[DFT (PBEsol)] Hf2MoFe3 in R-3m (remark: not the ground state): D(E) averaged from about 0.4 eV below to about 0.4 eV above E_F = 1.064 states/eV per atom, spin polarisation near the Fermi level = -16.72 %, maximum spin magnetic moment on a single atom = 0.674 μB
[DFT (PBEsol)] trigonal Ag₂CrO₂ in No. 164, neutral silver-on-chromium antisite (AgCr), 35-atom cell, chemical potentials of the pure elements: formation energy E_f = 5.21 eV
[r2SCAN meta-GGA] hexagonal Cr₂N: D(E) averaged from about 0.4 eV below to about 0.4 eV above E_F = 1.028 states/eV per atom
[DFT (PBEsol)] tetragonal Zr₅MoRh₄ in No. 123, (110) face, film 9.3 angstroms in thickness (remark: doubtful): D(E) averaged from about 0.2 eV below to about 0.2 eV above E_F = 0.823 states/eV per atom
[HSE06 hybrid DFT] orthorhombic GaAlBAs₃ in No. 44, (100) face, film 7.5 angstroms in thickness: E_vac − E_CBM = 4.34 eV
[DFT (PBEsol)] tetragonal Sc₂Pd₁₂BiSb in No. 139: E_f = -0.60 eV atom⁻¹
[r²SCAN+rVV10] rhombohedral Ge₁₄Sb₂Se₁₉ in No. 146, distant pair (remark: doubtful: the cells may differ in a second way, such as a distortion that only some of them made, so their differences needn't come from the stated change): pairwise interaction energy ΔE_int (positive = repulsive) = 0.193 eV
[LAK] InTaO4 in Pnc2, neutral O interstitial, 24-atom cell, from the pure elements (remark: doubtful: it includes the strain energy of another functional's geometry): formation energy E_f = 2.14 eV
[DFT (PBEsol)] Sc6PtP2Se3 in P-1, neutral Se vacancy (site 2 of 2), 36-atom cell: D(E) averaged from about 0.4 eV below to about 0.4 eV above E_F = 0.537 states/eV per atom
[r2SCAN meta-GGA] trigonal RbCrS₂O₈ in No. 147, nitrogen-on-oxygen substitution (NO) (4-fold site), 1 of 24 replaced: a-axis lattice constant = 4.796 Å, unit-cell edge length c = 8.482 Å, mean separation between the doped site and its nearest neighbour (NN) = 1.512 Å, change in cell volume per atom = 1.143 %
[r2SCAN meta-GGA] tetragonal RuCo₂CuAl₄ in No. 139, (100) face, film 3.9 angstroms in thickness (remark: doubtful): D(E) averaged from about 0.2 eV below to about 0.2 eV above E_F = 0.236 states/eV per atom
[DFT (PBEsol)] triclinic YMnGeO₅ in No. 2, antimony-on-germanium substitution (SbGe), 1 of 4 replaced: total spin magnetic moment of the cell = 1 μB, maximum spin magnetic moment on a single atom = 3.960 μB
[DFT (PBEsol)] monoclinic KNO₂ in No. 14: computed lowest direct bandgap = 2.645 eV
[r2SCAN meta-GGA] BaYBi in I4/mmm, (100) surface, 7.3 Å film: E_surf = 0.65 J m⁻²
[DFT (PBEsol)] hexagonal AuCu₆In in No. 187: D(E) averaged from about 0.4 eV below to about 0.4 eV above E_F = 0.270 states/eV per atom
[PET-OMAD-S (machine-learned potential)] trigonal YHf₂N₃ in No. 164, (11-20) face, film 6.5 angstroms in thickness: E_surf = 2.59 J m⁻²
[DFT (PBEsol)] rhombohedral MnPdS₂ in No. 166: a-axis lattice constant = 3.111 Å, unit-cell edge length c = 21.76 Å, calculated density = 6.159 g/cc, average distance from each atom to its closest neighbor = 2.258 Å, shortest interatomic contact = 2.257 Å
[r2SCAN meta-GGA] In7GaAs6Sb2 in Pm, neutral In vacancy (site 2 of 7), 32-atom cell (remark: doubtful: the moment doesn't fit the electron count, so bands are partly filled on this k-mesh): total spin magnetic moment of the cell = 0.667 μB, maximum spin magnetic moment on a single atom = 0.062 μB
[DFT (PBEsol)] tetragonal CaY₂Cu in No. 123, (110) face, film 12.4 angstroms in thickness: D(E) averaged from about 0.2 eV below to about 0.2 eV above E_F = 1.146 states/eV per atom
[r2SCAN meta-GGA] ZnSiO3 in R3m, Ga substituting for Zn, 1 in 7 (remark: doubtful): substitutional energy = 0.09 eV
[HSE06 hybrid DFT] In3AlSb4 in C2/m, (100) surface, 7.0 Å film (remark: doubtful): D(E) averaged from about 0.2 eV below to about 0.2 eV above E_F = 0.252 states/eV per atom
[optB88-vdW] monoclinic CoCu₂ in No. 10, (001) face, film 18.5 angstroms in thickness: net spin moment = 0.52 μB/atom
[DFT (PBEsol)] monoclinic Zr₃Cr₂N₅ in No. 12: lowest zone-centre optic mode frequency (negative when imaginary) = 123.9 cm^-1
[r²SCAN+rVV10] trigonal Ta₂NbWS₈ in No. 156: D(E) averaged from about 0.4 eV below to about 0.4 eV above E_F = 0.489 states/eV per atom